According to optB88-vdW, a (10-10)-oriented SnLa2 surface in No. 194 (d_slab = 19.7 Å) has an E_vac − E_F of 2.87 eV. At the r²SCAN level, a (0001)-oriented C40 NbSi2 surface in No. 181 (d_slab = 8.8 Å) shows an E_vac − E_F of 3.98 eV. Experimentally, NbSi2 (P6222) has a work function of 4.34 eV. According to GGA-PBE, a (001)-oriented rutile MoO2 surface (d_slab = 8.0 Å) has an E_vac − E_F of 4.03 eV. As measured, MoO2 (P21/c) has a work function of 5.9 eV (photoemission spectroscopy). According to r²SCAN, the (110) surface of Nb2Cr2CN in P4mm (4.3 Å film) has an E_vac − E_F of 3.93 eV. According to GGA-PBE, a (11-20)-oriented film of Ca2N (~9 Å thick, outermost Ca replaced by Mg) (remark: doubtful: the cell isn't fully relaxed) has an E_vac − E_F of 3.20 eV. According to GGA-PBEsol, the (001) surface of Co2Cu3 in Immm (12.2 Å film) has an E_vac − E_F of 4.78 eV. At the PBE+D3(BJ) level, a sheet of YInCl2 in R3m (1 layer) (remark: doubtful) shows an E_vac − E_F of 4.60 eV. At the GGA-PBEsol level, a (001)-oriented layered perovskite VSr2O4 surface (d_slab = 6.3 Å) shows an E_vac − E_F of 1.81 eV. According to GGA-PBE, a (110)-oriented TiN surface (d_slab = 10.4 Å) has an E_vac − E_F of 3.12 eV. When TiN (Fm-3m) is measured, the work function is 4.5 eV (approximate value). According to GGA-PBEsol, a (001)-oriented Mo2Nb2Ta2C3 surface in No. 12 (d_slab = 7.0 Å) has an E_vac − E_F of 4.65 eV. According to GGA-PBE, a (0001)-oriented 4H-Ge surface (H-passivated thin film, t = 20.0 Å) has an E_vac − E_F of 4.28 eV. At the GGA-PBE level, the (100) surface of YSc5N6 in C2/m (20.6 Å film) shows an E_vac − E_F of 3.79 eV. At the GGA-PBE level, a (0001)-oriented film of Co (~12 Å thick, outermost Co replaced by Ir) shows an E_vac − E_F of 5.10 eV. At the r²SCAN level, La at the Ta position (La_Ta) in a sheet of WTaS4 (1 in every 6 substituted) shows an E_vac − E_F of 5.96 eV. According to r²SCAN, a (010)-oriented ScGdSi2 surface in No. 38 (d_slab = 8.3 Å) has an E_vac − E_F of 3.48 eV. According to LDA, a (100)-oriented film of InSb (~12 Å thick, outermost Sb replaced by P) has an E_vac − E_F of 4.73 eV. According to GGA-PBEsol, a (010)-oriented film of ordered Mg0.5Zn0.5O (film thickness ca. 11 Å, Miller–Bravais indices {10-10} in the hexagonal parent, Cu substitution at the outermost Mg positions) has an E_vac − E_F of 6.04 eV. According to GGA-PBE, a (10-10)-oriented surface of breithauptite (NiSb) (d_slab = 13.7 Å) has an E_vac − E_F of 4.52 eV. According to GGA-PBE, a (101)-oriented NiCoSi4 surface in No. 123 (d_slab = 12.4 Å) has an E_vac − E_F of 4.90 eV. At the GGA-PBE level, a (100)-oriented AgAu5 surface in No. 12 (d_slab = 21.5 Å) shows an E_vac − E_F of 5.08 eV. According to GGA-PBEsol, a (111)-oriented surface of awaruite (FeNi3) (d_slab = 8.1 Å) has an E_vac − E_F of 5.18 eV. According to LDA, a (11-20)-oriented WC-type NbN surface (d_slab = 5.9 Å) has an E_vac − E_F of 4.28 eV. Experimentally, NbN (phase not stated) has a work function of 3.92 eV. According to GGA-PBE, a (001)-oriented cubic NiO surface (d_slab = 4.2 Å) (remark: not the ground state) has an E_vac − E_F of 4.39 eV. Measurements on NiO (Fm-3m) find a work function of 6.3 eV (photoemission spectroscopy). According to GGA-PBE, an ultrathin sheet of PdTa2S6 in No. 12 (2 monolayers) has an E_vac − E_F of 5.58 eV.